{"compound": "Cs2Na2Sb2O5", "space_group": "Cm", "method": "MACE-MPA-0 (machine-learned potential)", "GH [GPa]": 5.87, "E_VRH [GPa]": 15.52, "Poisson's ratio (Voigt–Reuss–Hill average)": 0.323, "polycrystalline P-wave velocity [km s⁻¹]": 2.453, "transverse elastic wave velocity in the polycrystal [km s⁻¹]": 1.254, "θD from elastic constants [K]": 141.7}
{"compound": "PdFeZn2", "space_group": "P4/mmm", "method": "SevenNet-0 (machine-learned potential)", "remark": "doubtful: it relaxed to a cell whose proportions differ from the given one's by over 8%", "GH [GPa]": 31.81, "E_VRH [GPa]": 88.25, "elastic stiffness c11 [GPa]": 228.6, "elastic stiffness c12 [GPa]": 90.52, "elastic stiffness c13 [GPa]": 115.7, "elastic stiffness c33 [GPa]": 126.5}
{"compound": "WNb", "space_group": "Pm-3m", "system": "pressure: 4 GPa", "method": "PET-OMat-S (machine-learned potential)", "GH [GPa]": 60.88, "E_VRH [GPa]": 168.6, "elastic stiffness c11 [GPa]": 358.2, "elastic stiffness c12 [GPa]": 187.4, "elastic stiffness c44 [GPa]": 48.40, "Poisson's ratio (Voigt–Reuss–Hill average)": 0.385}
{"compound": "Al3P3N8", "space_group": "R-3m", "method": "PET-OMAD-S (machine-learned potential)", "GH [GPa]": 240.4, "E_VRH [GPa]": 559.6, "elastic stiffness c11 [GPa]": 622.5, "elastic stiffness c12 [GPa]": 107.9, "elastic stiffness c13 [GPa]": 85.90, "elastic stiffness c33 [GPa]": 693.4}